First-principles data

* Mo₂C(110) [Pnnm], t_film = 10.4 Å: r²SCAN E_vac − EF 3.90 eV [experiment: Mo2C (phase not stated): work function = 4.74 eV]
* CaGe₂O₅ [Pbam], Si replacing O (Si_{O}) (site 3 of 4), 1/20 substitution: SevenNet-l3i5 (machine-learned potential) substitution energy E_sub 3.69 eV
* LaPd₂O₄ [I4₁/a], neutral La on the Pd site (La_{Pd}), 28-atom supercell: r²SCAN mean outward relaxation of the nearest neighbours around the defect 0.302 Å, maximum change in position of a host atom 0.348 Å
* KBa₃Nb₄O₁₂ [P4/mmm], neutral Nb self-interstitial (Nbᵢ), 40-atom supercell: vdW-DF-cx D(E) averaged from about 0.4 eV below to about 0.4 eV above EF 0.303 states/eV per atom
* NbPd₁₄Au [P4/mmm], neutral Nb on the Pd site (Nb_{Pd}) (site 2 of 5), supercell size: 32 atoms, reference: pure elements: r2SCAN+SOC formation enthalpy -1.26 eV
* TaSi₂ [P3₁12], Sb replacing Ta (Sb_{Ta}), 1/9 substitution: GGA-PBEsol substitution energy E_sub 5.40 eV
* Ag2HgSiSSe3 [Cm], As substituting for S, 1 in 4: r²SCAN unit-cell parameter a 8.198 Å, b lattice parameter 8.200 Å, lattice parameter c 7.215 Å, mean separation between the doped site and its nearest neighbour (NN) 2.332 Å, volumetric strain based on volume per atom 1.032 %
* InBi(100) [P4/nmm], t_film = 7.3 Å: GGA-PBEsol specific surface energy 0.47 J/m2